commensurately strained Al0.25Ga0.75N on (0001) GaN, N vacancy (charge +3; 6.2 Å into the GaN from the interface at the N face (000-1) of GaN; nearest its centre are Ga at 2.4 Å, Ga at 2.4 Å and Ga at 2.4 Å) in a stack / PBEsol on HSE06 geometries (remark: atoms' shifts narrowly missed their lab check; one small model of the interface; the alloy is an ordered stand-in) / defect-induced ΔEB(Ga 2p) (initial state, averaged over 3 atoms 2.4 Å from the defect center) 1.92 eV / defect-induced initial-state ΔEB(Ga 2p) for one atom at a distance of 2.5 Å from the defect center 1.71 eV / defect-caused initial-state shift of the N 1s binding energy averaged over the 3 atoms 3.2 Å from the defect's center that form the 3rd highest-valued of 3 sorts there 1.16 eV / initial-state N 1s chemical shift caused by the defect, mean over 8 atoms at d = 3.2 Å from the defect's centre, the 2nd highest of 3 groups there 1.28 eV / initial-state N 1s BE shift due to the defect for the atom with the highest of 3 distinct values 3.2 Å from its center 1.32 eV / defect-induced initial-state ΔEB(Ga 2p) for one atom at a distance of 3.2 Å from the defect center 1.12 eV
amorphous-phase In2O3, In atom (with a share of the trapped electrons; neighbours O at 2.08, 2.08, 2.19 and 2.25 Å; nearest metal In at 2.88 Å; 1.7 Å from the defect) at an O vacancy (charge 0; the missing O was bonded to 4 In; nearest metals In at 1.7 Å, In at 2.2 Å, In at 2.3 Å, In at 2.6 Å and In at 3.8 Å) / HSE06 ΔSCF on r²SCAN geometries (remark: not checked against measurements; a learned potential made the glass; it may ionize in a larger cell; includes a lasting rearrangement of the glass) / ΔBE(In 3d) relative to the In mean in the defect-free film -0.61 eV
bare Cu(110) substrate, ordered monolayer of the thiol C4H10S (R-SH → RS* + ½ H2, R = butyl), 3.72 molecules/nm², 1 per cell / rev-vdW-DF2 (remark: not checked against measurements; without the metal adatoms that real thiolates bind; a thicker slab binds a little more weakly) / reaction energy per molecule relative to the uncoated surface and gas-phase molecules (negative = favorable) -1.68 eV / monolayer formation energy per unit area from the uncoated surface and the gas (negative if favourable) -6.2 eV/nm²
gaseous Mn(OH)(hfac)⁻, quintet, anion of: (hexafluoroacetylacetonato)(hydroxo)manganese / PBE0-D3(BJ)//ωB97X-D3(BJ) / Eel(septet) − Eel(quintet) 0.19 eV
ordered In0.5Al0.5P [P-4m2], Ce_{Al} / r²SCAN / cerium Bader net charge at a total defect charge of +1 1.75 e / cerium Bader net charge at a total defect charge of 0 1.68 e
TiN [Fm-3m], ordered alloy with C on 1 of 8 N sites, neutral Ti8N7C cell of symmetry Fm-3m, in tension along [100], other stresses relaxed / r²SCAN / σ_true (tension, ε = 15%) 31.6 GPa / σ_true (tension, ε = 17.5%) 31.2 GPa / σ_true (tension, ε = 20%) 30.2 GPa
hafnon (hafnium orthosilicate), Sc_{Hf}, charge 0, spin 1/2, about C1 symmetry, nucleus: Sc with 8 O at 2.08 to 2.71 Å, part of the defect, 2.71 Å from the atom with the most spin / DD-PBE0 on HSE06 geometries (remark: a lower, rearranged state exists) / net unpaired spin inside the atomic Voronoi polyhedron -0.002 electrons
Ti2CN [I41/amd], Pt migration by the vacancy mechanism, an ordered alloy, on Ti's site, paired with a vacancy of Ti / RPBE on r²SCAN geometries (remark: the same calculation in r2SCAN missed its lab check) / activation energy of diffusion at a fixed vacancy concentration 2.94 eV
ZnTe (F-43m) with Sb on 6.25% of the Te sites (1.1×10²¹ cm⁻³), periodic array of neutral dopants, at the undoped r2SCAN+rVV10 lattice, no spin-orbit coupling / TASK on r²SCAN geometries (remark: the same calculation in HSE06 missed its lab check) / computed energy gap change of the dopant-free host with an equal number of holes in a homogeneous neutralizing background 0.024 eV / upward shift of the absorption onset energy (pristine host, same hole density, uniform neutralising background) 0.474 eV / conductivity effective mass of the undoped host with an equal hole concentration in jellium 0.542 m₀ / unscreened plasma energy of the pristine host with as many holes and a uniform compensating background charge 1.68 eV
BPSG dielectric containing three boron and two phosphorus atoms per 14 silicon atoms (represented by Si28B6P4O75), reaction B-O + CH3OH → B-OCH3 + H-O of one molecule with one B-O bond, local environment of one typical 1.35 Å bond: 3 O around the attacked B, 1 B and 1 Si around the departing O, with a 149° bond angle at the latter / r²SCAN+rVV10 (remark: barely checked against measurements; the glass is a bond-switching model; probably about 0.2 eV too low, to judge by coupled cluster on molecules; the attacked bond doesn't fully break) / activation barrier ΔE‡ referenced to the molecule's most stable precursor state at the bond 1.25 eV
clean GaN(10-10) surface, surface Ga atom (bonded to 3 N, and to F of the adsorbate; 0.1 Å below the adsorbate-free surface's top heavy atom; Ga-N 1.89 to 1.94 Å, Ga-adsorbate F 1.92 Å) beside intact adsorbed SiF4, adsorbed at an areal density of 1.01/nm² / r²SCAN on r²SCAN+rVV10 geometries (remark: partly dissociated, with a bond stretched by over 18%) / Q_Bader of Ga (ground state) 1.71 e / Bader charge of Ga with the core hole (hole charge included) 2.03 e
amorphous Ga2O3, Ga atom (bonded to 4 O; 3.26 Å from the defect) at interstitial H (charge -1; as H on metal; nearest metals Ga at 1.6 Å, Ga at 2.5 Å, Ga at 3.0 Å, Ga at 3.2 Å and Ga at 3.3 Å) / LAK on r²SCAN geometries (remark: such values missed their lab check; a learned potential made the glass; usually not the lowest form at this charge; includes a lasting rearrangement of the glass) / ⁷¹Ga quadrupolar coupling constant C_Q 5.6 MHz
substitutional Pd on the W site in amorphous WSi2, mean of the per-site values / PBEsol on r²SCAN geometries (remark: not checked against measurements; a learned potential made the glass) / substitutional energy with respect to bulk palladium and bulk tungsten -0.08 eV
RuCl2(CO)3 on CH3/Ru(0001) at a precoverage of 3.9 CH3/nm², lateral cell area: 1.02 nm² / optB88-vdW//rev-vdW-DF2 (remark: the same calculation in rev-vdW-DF2 missed its lab check on clean surfaces; it may split as it lands; an adsorbed state may be short-lived) / adsorption energy penalty vs. the clean surface (positive = weaker binding) 0.26 eV
In-Zn-O in the amorphous phase (In:Zn at. ratio 1:3), O atom (bonded to 3 Zn; to 4 Zn without the defect; 1.65 Å from the defect) at interstitial H (charge +1; as a hydroxyl; nearest metals Zn at 2.4 Å, Zn at 2.5 Å, In at 2.6 Å, In at 2.9 Å and Zn at 2.9 Å) / r²SCAN (remark: such values missed their lab check; a learned potential made the glass; includes a lasting rearrangement of the glass) / ¹⁷O quadrupole coupling constant (C_Q) 3.68 MHz / asymmetry parameter η of the electric field gradient tensor 0.08
GaF2(H2O)–NHGa(OH)2(H2O) + H3O⁺(aq) (Ga–N acid hydrolysis, GaN cluster model), 3 additional explicit water molecules, 1 M etchant, hydrolysis / ωB97M-V/C-PCM//B3LYP-D4 (remark: this method missed its lab check; includes the metal's uptake of water; the metal may hold too few waters; forms with a further bridge, which can be much lower, were left out) / Gibbs free energy of the reactant complex relative to the separated reactants at 25 °C -36.7 kJ mol⁻¹ / transition-state Gibbs energy measured from the separated reactants, for breaking of the Ga-N bond and transfer of H, 25 °C 48.8 kJ mol⁻¹ / relative Gibbs energy of the post-reaction complex (25 °C, separated reactants as zero) -60.5 kJ mol⁻¹
dissociation of adsorbed SiBr2N(CH3)2 into SiBrN(CH3)2* and Br* on Si-terminated Mo5Si3(110) / rev-vdW-DF2 / length of the breaking Si-Br bond in the transition state 2.83 Å / abs(ν_imag) at the TS, rigid slab 71 1/cm / total net Bader charge of the adsorbed species in the TS geometry -0.43 e / ZPE correction to the forward barrier -0.02 eV
reaction of NbHF4 with H2 to form NbH2F3 and HF in the gas phase / PBE0-D3(BJ)//ωB97X-D3(BJ) (remark: the same calculation in ωB97M-V missed its lab check on activation energies; the saddle lies below the separated products) / singlet TS enthalpy relative to isolated reactants (T = 298 K) 136.6 kJ mol⁻¹
gas-phase protolysis SiH(CH3)3 + CH3C(O)OH → SiH(CH3)2(OC(CH3)(O)) + CH4 / r²SCAN-D4//ωB97X-D3(BJ) (remark: the same calculation in ωB97M-V missed its lab check on activation energies) / singlet TS enthalpy relative to isolated reactants (T = 298 K) 136.1 kJ mol⁻¹
EtSH adsorbed on α-cristobalite SiO2(101) with 4.9 Cl per nm², coverage 0.61 per nm², intact / rev-vdW-DF2//r²SCAN+rVV10 (remark: not checked against measurements) / adsorption energy (negative if bound) -0.26 eV
zinc-blende SiGe [F-43m], interstitial F next to interstitial O, an ordered alloy, charge +1, Cs symmetry, local vibrational mode: the 2nd highest of 5, mainly a stretch of Si-F / r²SCAN / fraction of the mode's kinetic energy localized on the defect's F atom 0.63 / fraction of the mode's kinetic energy on a Si atom 1.61 Å from the defect's O atom 0.35 / angle between ⟨110⟩ and the displacement of the defect F atom 4 deg
amorphous Ga-Zn oxide (Ga:Zn = 1:1), Zn atom (neighbours O at 1.83 and 2.01 Å; H at 1.54 Å; nearest metal Ga at 3.03 Å; 1.54 Å from the defect) at an O vacancy holding one H (charge +1; as H on metal; the missing O was bonded to 1 Ga and 3 Zn; nearest metals Zn at 2.0 Å, Zn at 2.0 Å, Ga at 2.1 Å, Zn at 2.1 Å and Ga at 3.2 Å) / r²SCAN (remark: not checked against measurements; a learned potential made the glass; without the cell's charged background, about 0.2 eV higher per unit of positive charge; with the core hole its sign may differ) / initial-state ΔBE(Zn 1s) vs. the Zn mean in the defect-free film 0.99 eV / Zn 1s BE shift (initial state only, same atom, defective minus pristine) 0.37 eV
H/Ge(110) surface, H-covered everywhere but the reaction site, reaction PCl3(g) → PCl2* + Cl* (dissociative adsorption) at two bonded surface atoms (bare Ge and bare Ge), lateral cell area of 1.36 nm² / HSE06-D3(BJ)//r²SCAN+rVV10 with a ωB97M-V cluster correction (remark: r2SCAN+rVV10 missed its lab check on barriers; a lower path may exist) / activation energy from the adsorbed state 0.64 eV / apparent barrier referenced to separated reactants 0.05 eV / backward reaction barrier 2.48 eV / overall kinetic barrier (largest cumulative energy climb between any state and a later one) 0.64 eV
C [Fd-3m], Au on C's site, charge +1, spin 1, about C3v symmetry, nucleus: Au with 7 C at 1.90 to 2.52 Å, part of the defect and with the most spin / PBEsol on HSE06 geometries / net unpaired spin inside the atomic Voronoi polyhedron 0.378 electrons
WC [P-6m2], WC-type structure, in compression along [2-1-10], other stresses relaxed / r²SCAN / ε_trans along [0001] at ε_axial = −12% 1.8 % / ε_trans along [0001] at ε_axial = −14% 2.3 % / ε_trans along [0001] at ε_axial = −16% 2.8 % / ε_trans along [0001] at ε_axial = −18% 3.7 % / ε_trans along [0001] at ε_axial = −20% 5.6 %
orthorhombic antimony(III) selenide [Pnma], Mo_{Sb}, Wyckoff position 4c, coordinated by 5 Se at an average distance of 2.84 Å / DD-RSH-CAM (remark: this charge state isn't settled) / shortest Mo–Se separation, defect charge +3 2.25 Å / off-centre displacement of the Mo atom at charge +3 0.71 Å / shortest Mo–Se separation, defect charge +2 2.26 Å / off-centre displacement of the Mo atom at charge +2 0.75 Å / shortest Mo–Se separation, defect charge 0 2.49 Å / off-centre displacement of the Mo atom at charge 0 0.24 Å
gaseous HfCl4(OMe2), name: tetrachloro(dimethyl ether)hafnium / G0W0@ωB97X-D3(BJ)//ωB97X-D3(BJ) (remark: not checked against measurements) / IE of occupied level 13, numbered from the top with degenerate levels merged 15.5 eV / IE of occupied level 14, numbered from the top with degenerate levels merged 17.7 eV / IE of occupied level 15, numbered from the top with degenerate levels merged 17.9 eV / IE of occupied level 16, numbered from the top with degenerate levels merged 22.8 eV / IE of occupied level 17, numbered from the top with degenerate levels merged 24.2 eV / IE of occupied level 18, numbered from the top with degenerate levels merged 24.6 eV
Ta2N (ditantalum nitride) [P-31m], Hf_{Ta}, chemical-potential range limited by precipitation of the pure elements or by vacancies forming spontaneously, without other compounds as competing phases / optB86b-vdW on r²SCAN geometries (remark: not checked against measurements) / solution energy of Hf under Ta-rich conditions, relative to bulk Hf -0.65 eV / solution energy of Hf under N-rich conditions, relative to bulk Hf -2.20 eV
AlMe2(OiPr) adsorbed on fluorinated rutile SnO2(110), with 4.7 terminal F and 4.7 bridging F per nm², adsorbed as the whole molecule, 0.78 per square nanometre / HSE06-D3//r²SCAN+rVV10 (remark: not checked against measurements; the program warned about an electronic state; the gap nearly closes, so it's sensitive to the cell and method; depends on the slab's thickness; counts from the monomer, though the vapour can be largely dimers; at best metastable, as a reacted form is lower in r2SCAN+rVV10) / adsorption energy (negative if bound) -1.53 eV
wurtzite ZnO [P63mc], Ag on Zn's site next to N on O's site, charge +3, spin 1/2, about Cs symmetry, nucleus: Zn with 4 O at 1.91 to 2.00 Å, 4.39 Å from the atom with the most spin, mean of 2 alike / PBEsol on HSE06 geometries / ⁶⁷Zn electric quadrupole coupling e²qQ/h -13.9 MHz / net unpaired spin inside the atomic Voronoi polyhedron -0.001 electrons
Si(111), with one OH on each top Si atom, reaction O-H* + AlMe3 → O-AlMe2* + CH4 (first ligand exchange), lateral cell size 1.15 nm² / HSE06-D3(BJ)//r²SCAN+rVV10 (remark: its k-points omit Γ, so the gap may be too wide) / slab ε_LUMO referenced to the vacuum level (after the step, any evolved gas removed) -3.57 eV
rutile TiO2 [P42/mnm], Ru on Ti's site, charge +2, spin 1, about C2 symmetry, nucleus: O with 1 Ru at 1.80 Å and 2 Ti at 2.13 Å, 1.8 Å from the atom with the most spin / r²SCAN on HSE06 geometries (remark: in a test radical the isotropic part was over 25% off the all-electron value) / isotropic ¹⁷O HFCC -6.79 MHz / A_dip(¹⁷O) (A∥ = A_iso + 2A_dip) -10.2 MHz